First-principles data

crystal; symmetry; case; theory; remark; formation enthalpy [eV]
Pb2ZrTiO6; P4mm; neutral Zr-on-Pb antisite (site 2 of 2), 30-atom cell, from the pure elements; LDA; doubtful: it includes the strain energy of another functional's geometry; -2.1
CdTi2; I4/mmm; neutral vacant Cd site, 27-atom cell, Ti-rich; PET-OMAD-S (machine-learned potential); -; 1.3
HfTiO4 (hafnium titanate); C2/m; neutral vacant O site (site 1 of 4), 36-atom cell, from the pure elements; MACE-MPA-0 (machine-learned potential); -; 5.4
Ge2Sb2Te5 (GST); Cm; neutral vacant Sb site (site 1 of 2), 36-atom cell, from the pure elements; r²SCAN+rVV10; doubtful: it includes the strain energy of another functional's geometry; 1.3
GaInAs2; P3m1; neutral vacant Ga site, 36-atom cell, from the pure elements; MACE-MPA-0 (machine-learned potential); -; 2.1
PbSnSSe; R3m; neutral vacant Sn site, 28-atom cell, from the pure elements; PET-OMAD-S (machine-learned potential); -; 0.9
Si6C5Ge; P31m; neutral vacant C site (site 1 of 2), 36-atom cell, from the pure elements; PBEsol; doubtful: it includes the strain energy of another functional's geometry; 3.6
TaBiBa2O6; Pm; neutral interstitial H, 30-atom cell, from the pure elements; rev-vdW-DF2; doubtful: it includes the strain energy of another functional's geometry; 1.5
NbTaK2O6; P4/mmm; neutral interstitial O, 30-atom cell, from the pure elements; r2SCAN; -; 4.7
InGa3Al2N6; Cm; neutral Al vacancy (site 2 of 2), 36-atom cell, from the pure elements; PBE+D3; doubtful: it includes the strain energy of another functional's geometry; 9.2
PbCdNa2; F-43m; neutral Cd-on-Pb antisite defect, 32-atom cell, from the pure elements; r2SCAN; -; 0.3
ZnCdSe2; P3m1; neutral interstitial Zn, 32-atom cell, from the pure elements; PBEsol; -; 1.9